| Compound | Case | Method | Remark | Result |
|---|---|---|---|---|
| the aqueous oxidation of the Si-H bond of Si(OSiH3)(SiH3)2-H (a cluster model of silicon's native oxide) by H2SO5 | 3 further explicit waters, etchant at 1 mol/L, its parts already together, one-step oxidation | LC-ωPBE-D3(BJ)/SMD//B3LYP-D4 | this method missed its lab check; the change with temperature is unreliable | log10 of the Eyring rate per bond in s⁻¹ (80 °C, 1 mol/L of preassociated etchant) -10.1; log10 of the Eyring rate per bond in s⁻¹ (130 °C, 1 mol/L of preassociated etchant) -8.3 |
| wet-chemical Si-Ge bond oxidation in SiGe (SiH(GeH$_3$)(OH)-GeH$_3$ cluster) by aqueous H$_2$O$_2$ containing NH$_3$ | 3 more explicit waters, c(etchant) = 1 mol/L, etchant preassembled, oxidation in multiple steps | PBE0-D3(BJ)/SMD//B3LYP-D4 | this method missed its lab check; the change with temperature is unreliable; ωB97M-V's barriers for Ge and SiGe are far above those from measured etch rates | log10 of the Eyring rate per bond in s⁻¹ (80 °C, 1 mol/L of preassociated etchant) 5.7 |
| aqueous cleavage of the Zn-O bond of Zn(OH)(H2O)2-OIn(OH)2(H2O) (a cluster model of an oxide of In, Ga, Zn or Sn, such as IGZO or ITO) by water | neat H₂O, hydrolytic route, 3 added explicit H₂O | r²SCAN-D4/SMD//B3LYP-D4 | this method missed its lab check; the change with temperature is unreliable; the metal has fewer neighbors than in many solids, so may react far more easily than its film; the metal may hold too few waters; ωB97M-V's barriers on metals are below measured ones; forms with a further bridge, which can be much lower, were left out | log10 of the Eyring rate per bond in s⁻¹ (80 °C, in pure water) 7.0; log10 of the Eyring rate per bond in s⁻¹ (160 °C, in pure water) 8.0 |
| the aqueous cleavage of the Si-O bond of Si(OSiH3)2Cl-OSiH3 (a cluster model of SiO2) by water (helped by H3PO4) | 3 further explicit waters, etchant at 1 mol/L, associative path | r²SCAN-D4/SMD//B3LYP-D4 | this method missed its lab check; the change with temperature is unreliable; a structure keeps a stray imaginary mode | log10 of the Eyring rate per bond in s⁻¹ (80 °C, 1 mol/L of etchant) 2.4; log10 of the Eyring rate per bond in s⁻¹ (160 °C, 1 mol/L of etchant) 2.3 |
| Si–H bond-breaking reaction of SiH(SiH$_3$)$_2$–H, a cluster model for Si, with F⁻(aq) | no added explicit waters, c(etchant) = 1 mol dm⁻³, via an associative pathway | DLPNO-CCSD(T)/CBS//B3LYP-D4 plus ωB97M-V/SMD solvation | this method missed its lab check; the change with temperature is unreliable; rough, as its top isn't a saddle; with so few waters the barrier may be far off | log10 of the Eyring rate per bond in s⁻¹ (80 °C, 1 mol/L of etchant) 0.2 |
| Si–N bond scission in SiF$_3$-N(CH$_3$)$_2$, a molecular model of SiCN, via acidic hydrolysis with H$_3$O⁺ in water | plus 3 explicit H2O, etchant conc. 1 M, proceeding associatively | ωB97M-V/C-PCM//B3LYP-D4 | this method missed its lab check; the change with temperature is unreliable; ωB97M-V's Si-N barriers are far below those from measured etch rates | log10 of the Eyring rate per bond in s⁻¹ (80 °C, 1 mol/L of etchant) 3.8; log10 of the Eyring rate per bond in s⁻¹ (160 °C, 1 mol/L of etchant) 4.5 |
| Si–Ge bond scission in aqueous SiH(GeH$_3$)$_2$-GeH$_3$, a molecular model of SiGe, by H2O with the aid of NH$_3$ | microsolvated by 3 additional H2O, c(etchant) = 1 mol/L, direct path without an adduct | LC-ωPBE-D3(BJ)/SMD//B3LYP-D4 | this method missed its lab check; the change with temperature is unreliable; ωB97M-V's barriers for Ge and SiGe are far above those from measured etch rates | log10 of the Eyring rate per bond in s⁻¹ (80 °C, 1 mol/L of etchant) -0.8 |
| aqueous cleavage of the Ga-O bond of Ga(OH)2(H2O)-OZn(OH)(H2O)2 (a cluster model of an oxide of In, Ga, Zn or Sn, such as IGZO or ITO) by H2O2 (keeping its O-O bond) | 3 additional explicit waters, etchant concentration 1 mol/L, via initial coordination of the entering group to the metal | PBE0-D3(BJ)/SMD//B3LYP-D4 | this method missed its lab check; the change with temperature is unreliable; the metal has fewer neighbors than in many solids, so may react far more easily than its film; the metal may hold too few waters; ωB97M-V's barriers on metals are below measured ones; forms with a further bridge, which can be much lower, were left out | log10 of the Eyring rate per bond in s⁻¹ (80 °C, 1 mol/L of etchant) 5.3 |
| aqueous wet-etch step in which water breaks the Si-Br bond of the post-halogen-etch silicon model cluster Si(SiH$_3$)$_3$-Br | associative route in pure H₂O, 6 explicit waters in addition to the reactants | PBE0-D3(BJ)/SMD//B3LYP-D4 | this method missed its lab check; the change with temperature is unreliable; rough, as its top isn't a saddle | log10 of the Eyring rate per bond in s⁻¹ (80 °C, in pure water) 7.5; log10 of the Eyring rate per bond in s⁻¹ (160 °C, in pure water) 7.0 |
| cleavage of the Hf-N bond by aqueous F⁻ in the HfF$_3$-NH$_2$ cluster model of an oxidized Hf nitride surface | 3 additional explicit waters, etchant concentration 1 mol/L, via initial coordination of the entering group to the metal | LC-ωPBE-D3(BJ)/SMD//B3LYP-D4 | this method missed its lab check; the change with temperature is unreliable; the metal has fewer neighbors than in many solids, so may react far more easily than its film; the metal may hold too few waters; ωB97M-V's barriers on metals are below measured ones | log10 of the Eyring rate per bond in s⁻¹ (80 °C, 1 mol/L of etchant) 4.4 |
| aqueous HF-assisted peracetic acid oxidation of the Si-Si bond of Si(SiH$_3$)$_3$-SiH$_3$, a cluster model for silicon | 3 more explicit waters, c(etchant) = 1 mol/L, etchant preassembled, oxidation in multiple steps | LC-ωPBE-D3(BJ)/SMD//B3LYP-D4 | this method missed its lab check; the change with temperature is unreliable | log10 of the Eyring rate per bond in s⁻¹ (80 °C, 1 mol/L of preassociated etchant) -7.5 |
| aqueous cleavage of the Si-O bond of Si(OH)3-OAl(OH)3⁻ (a cluster model of a silicate of Al) by acid hydrolysis with H3O⁺ | plus 3 explicit H2O, etchant conc. 1 M, proceeding associatively | ωB97M-V/C-PCM//B3LYP-D4 | this method missed its lab check; the change with temperature is unreliable; the metal has fewer neighbors than in many solids, so may react far more easily than its film; the metal may hold too few waters; forms with a further bridge, which can be much lower, were left out | log10 of the Eyring rate per bond in s⁻¹ (80 °C, 1 mol/L of etchant) -0.4 |
| silicon nitride wet-etch step in which aqueous HF with H$_3$PO$_4$ breaks the Si-N bond of the model cluster Si(NHSiH$_3$)(OH)$_2$-NHSiH$_3$ | associative mechanism, 3 additional explicit waters, preformed etchant complex at 1 mol/L | PBE0-D3(BJ)/SMD//B3LYP-D4 | this method missed its lab check; the change with temperature is unreliable; ωB97M-V's Si-N barriers are far below those from measured etch rates | log10 of the Eyring rate per bond in s⁻¹ (80 °C, 1 mol/L of preassociated etchant) 5.4; log10 of the Eyring rate per bond in s⁻¹ (160 °C, 1 mol/L of preassociated etchant) 4.7 |
| HCl-mediated Ga–O bond scission in the Ga$_2$O$_3$ model cluster GaCl$_2$(H$_2$O)-OGa(OH)$_2$(H$_2$O) in water | 3 more waters included explicitly, 1 mol dm⁻³ etchant with its components already associated, metal first takes up the new ligand | r²SCAN-D4/SMD//B3LYP-D4 | this method missed its lab check; the change with temperature is unreliable; the metal has fewer neighbors than in many solids, so may react far more easily than its film; the metal may hold too few waters; ωB97M-V's barriers on metals are below measured ones; forms with a further bridge, which can be much lower, were left out | log10 of the Eyring rate per bond in s⁻¹ (80 °C, 1 mol/L of preassociated etchant) 7.5 |
| aqueous cleavage of the Sn-O bond of Sn(CH3)(OH)2-OSn(OH)2CH3 (a cluster model of a tin-oxo resist) by water (helped by NH3) | 3 extra explicit H2O, [etchant] = 1 M, hydrolysis pathway | r²SCAN-D4/SMD//B3LYP-D4 | this method missed its lab check; the change with temperature is unreliable; the metal has fewer neighbors than in many solids, so may react far more easily than its film; the metal may hold too few waters; ωB97M-V's barriers on metals are below measured ones; forms with a further bridge, which can be much lower, were left out | log10 of the Eyring rate per bond in s⁻¹ (80 °C, 1 mol/L of etchant) 8.2 |
| the aqueous cleavage of the Si-Ge bond of SiH2(GeH3)-GeH3 (a cluster model of SiGe) by HF2⁻ | 4 further explicit waters, etchant at 1 mol/L, associative path | LC-ωPBE-D3(BJ)/SMD//B3LYP-D4 | this method missed its lab check; the change with temperature is unreliable; ωB97M-V's barriers for Ge and SiGe are far above those from measured etch rates | log10 of the Eyring rate per bond in s⁻¹ (80 °C, 1 mol/L of etchant) -4.0 |